Simulation summary

crystal & symmetry & case & functional & remark & enthalpy of formation [eV/atom] & measured \\
\hline
ordered Hf$_{0.5}$Ti$_{0.5}$Si$_{2}$ & C2/m, No. 12 & - & LAK & doubtful: it includes the strain energy of another functional's geometry & -0.40 & - \\
TlCrSi$_{2}$O$_{6}$ & C222, No. 21 & - & PBE+U & - & -2.38 & - \\
HfSnSi$_{2}$O$_{8}$ & I$\bar{4}$m2, No. 119 & - & MACE-MPA-0 (machine-learned potential) & - & -2.79 & - \\
Zr$_{2}$Nb$_{3}$N$_{5}$ & R$\bar{3}$m, No. 166 & - & r2SCAN & - & -1.44 & - \\
AsTeCl & - & sheet & r2SCAN & - & -0.30 & - \\
cubic perovskite CsCaF3 & Pm-3m & - & PBE+SOC & - & -3.74 & - \\
Cd$_{4}$Pd$_{3}$AuPb$_{4}$ & C222, No. 21 & - & PBE & doubtful: it includes the strain energy of another functional's geometry & -0.17 & - \\
MnSnTi$_{2}$O$_{6}$ & R3, No. 146 & - & SCAN & doubtful: it includes the strain energy of another functional's geometry & -2.62 & - \\
Nb2CuAl & Pmmm & - & LAK & doubtful: it includes the strain energy of another functional's geometry & -0.17 & - \\
ZnSiN$_{2}$ & R$\bar{3}$m, No. 166 & - & PET-OMAD-S+D3(BJ) (machine-learned potential) & - & -0.64 & - \\
ZrSi & Cmcm, No. 63 & - & MACE-MPA-0 (machine-learned potential) & doubtful: it relaxed to a cell whose proportions differ from the given one's by over 8% & -0.51 & ZrSi (phase not stated): formation enthalpy -155 kJ/mol (298 K) \\
Ag$_{4}$AsF & R$\bar{3}$m, No. 166 & - & PBE & - & -0.23 & - \\
GeSSe & P3m1, No. 156 & - & r2SCAN+rVV10 & doubtful: it includes the strain energy of another functional's geometry & -0.23 & - \\
ordered KBeAs$_{0.5}$Sb$_{0.5}$ & P$\bar{6}$m2, No. 187 & - & PET-MAD-S 1.6 (machine-learned potential) & - & -0.43 & - \\
ordered K$_{0.75}$Rb$_{0.25}$NaTe & P$\bar{4}$3m, No. 215 & - & PBEsol & - & -0.90 & - \\
Pb$_{4}$C$_{3}$Ge & Amm2, No. 38 & - & PET-MAD-S 1.6 (machine-learned potential) & - & 1.25 & - \\
ordered HgSe$_{0.25}$Te$_{0.5}$S$_{0.25}$ & P1, No. 1 & - & PBEsol & - & -0.14 & - \\
LaYRu$_{4}$Sb$_{4}$ & C2/m, No. 12 & - & MACE-MPA-0 (machine-learned potential) & - & -0.48 & - \\
TiPd$_{3}$Si$_{3}$Ge & Pm, No. 6 & - & TPSS & doubtful: it includes the strain energy of another functional's geometry & -0.46 & - \\
InTaAs$_{2}$Cl$_{2}$ & Pm, No. 6 & - & LDA & doubtful: it includes the strain energy of another functional's geometry & -0.46 & - \\
μ-Ta$_{6}$Co$_{7}$ & - & - & PBEsol & - & -0.28 & - \\
L12 SnNi3 & Pm-3m & - & MACE-MPA-0 (machine-learned potential) & - & -0.18 & SnNi3 (P63/mmc): formation enthalpy -97.3 kJ/mol (298 K) \\
ordered Hf$_{0.5}$Zr$_{0.5}$N & Pmmn, No. 59 & - & PBE & - & -1.72 & - \\
TiTaN$_{2}$ & I4$_{1}$/amd, No. 141 & - & r2SCAN & - & -1.51 & - \\
Br2InP2V & P-6m2, no. 187 & - & PBE+D3(BJ) & - & -0.40 & - \\
RuMo3Si8 & Cmmm & - & PET-OMat-S (machine-learned potential) & - & -0.19 & - \\
ordered Sc$_{0.75}$Al$_{0.25}$N & P4/mmm, No. 123 & - & PBEsol & - & -1.80 & - \\
RbBiF6 & R-3 & - & r2SCAN & - & -2.40 & - \\
TaNb3C4 & Pmm2 & - & AM05 & doubtful: it includes the strain energy of another functional's geometry & -0.40 & - \\
ordered In$_{0.25}$Ga$_{0.25}$Al$_{0.5}$N & P$\bar{4}$2m, No. 111 & - & PBEsol & - & -0.82 & - \\
AlB$_{2}$N$_{3}$ & R32, No. 155 & - & r2SCAN+D3(BJ) & - & -0.90 & - \\
GaBAsSb & R3m, No. 160 & - & PET-OMat-S (machine-learned potential) & - & 0.07 & - \\